DFT results

r²SCAN run on CaCu2O3 (space group Pmmn), N substituting for O (4-fold site), 1 in 24 finished: density of states within about 0.4 eV of the Fermi level = 0.275 states/eV per atom
r²SCAN run on B2 ruthenium monoaluminide finished: density of states within about 0.4 eV of the Fermi level = 0.734 states/eV per atom
HSEsol run on L12 Fe₃Ge, Fe-site Bi (BiFe), Bi doping level: 16.7% finished: density of states within about 0.4 eV of the Fermi level = 0.387 states/eV per atom, spin polarisation near the Fermi level = -34.34 %, net spin moment of the cell = 14.98 μB, largest spin moment on one atom = 3.134 μB
r²SCAN run on In₂GaP₂As (space group #164), neutral P-site vacancy (VP), 24 atoms per supercell finished: density of states within about 0.4 eV of the Fermi level = 0.329 states/eV per atom
GGA-PBEsol run on La₆SbBi₅ (space group #12), Bi-site As (AsBi) (site 1 of 3), site fraction 1/15 finished: density of states within about 0.4 eV of the Fermi level = 0.223 states/eV per atom
HSE run on TiCu2Al3 (space group Pm), neutral Ti-on-Al antisite (site 1 of 3), 24-atom cell finished: density of states within about 0.4 eV of the Fermi level = 0.332 states/eV per atom
vdW-DF3-opt2 run on Mg₂Ag₅Cu (space group #55) finished: density of states within about 0.4 eV of the Fermi level = 0.291 states/eV per atom
GGA-PBEsol run on Cu₅ZnO₈ (space group #216), neutral Zn on the Cu site (ZnCu) (4-fold site), 28 atoms per supercell finished: density of states within about 0.4 eV of the Fermi level = 0.620 states/eV per atom, spin polarisation near the Fermi level = 21.25 %, net spin moment of the cell = 12.58 μB, largest spin moment on one atom = 0.773 μB
r2SCAN+rVV10+SOC run on auricupride (AuCu₃), Cu-site Al (AlCu), site fraction 1/24 (remark: doubtful) finished: density of states within about 0.4 eV of the Fermi level = 0.294 states/eV per atom
HSE run on Ba₂Sr₂Zn (space group #139), Ba-site Ca (CaBa), Ca doping level: 10% finished: density of states within about 0.4 eV of the Fermi level = 0.950 states/eV per atom
GGA-PBEsol run on ZrZn₃ (space group #194) finished: density of states within about 0.4 eV of the Fermi level = 0.392 states/eV per atom
BEEF-vdW run on La2IrSn8 (space group Cmmm) finished: density of states within about 0.4 eV of the Fermi level = 0.457 states/eV per atom
LDA run on InGa₂Al₂As₅ (space group #8) finished: density of states within about 0.4 eV of the Fermi level = 0.468 states/eV per atom
HSE run on HfTiZr₂Ni₂Si₆ (space group #8) finished: density of states within about 0.4 eV of the Fermi level = 0.409 states/eV per atom
BEEF-vdW run on Ni₂CuAl₅ (space group #160) finished: density of states within about 0.4 eV of the Fermi level = 0.448 states/eV per atom
SG4 run on BaSc₂Pt₂ (space group #139) finished: density of states within about 0.4 eV of the Fermi level = 0.833 states/eV per atom
optB88-vdW run on MoRuCoSi₃ (space group #160), Mo-site W (WMo) (4-fold site), site fraction 1/6 finished: density of states within about 0.4 eV of the Fermi level = 0.360 states/eV per atom
MS0 run on Pt₂In₃ (space group #164) finished: density of states within about 0.4 eV of the Fermi level = 0.223 states/eV per atom
rVV10 run on Zr₂Ni₁₂Si₇ (space group #147), Si-site Zn (ZnSi) (6-fold site), site fraction 1/14 (remark: doubtful: the average over energy may be far from the value at the Fermi level itself, and can even change the other way) finished: density of states within about 0.4 eV of the Fermi level = 0.541 states/eV per atom
HISS run on SrMg₅In₂ (space group #71), In-site Al (AlIn), site fraction 1/6 finished: density of states within about 0.4 eV of the Fermi level = 0.319 states/eV per atom
r²SCAN run on Ta₅Te₂, Ta-site Nb (NbTa) (next to 13 Ta and 1 Te) in a sheet, site fraction 1/20 finished: density of states within about 0.4 eV of the Fermi level = 0.639 states/eV per atom
GGA-PBEsol run on Sr₂MgAu₃Ga₄ (space group #115) finished: density of states within about 0.4 eV of the Fermi level = 0.486 states/eV per atom
GGA-PBEsol run on Ti₂ZrMoC₄ (space group #160), neutral Mo on the Zr site (MoZr), 32 atoms per supercell finished: density of states within about 0.4 eV of the Fermi level = 0.333 states/eV per atom
GGA-PBEsol run on Ni₄AuIn (space group #216), neutral Ni on the In site (NiIn), 24 atoms per supercell (remark: not the ground state; doubtful) finished: density of states within about 0.4 eV of the Fermi level = 1.237 states/eV per atom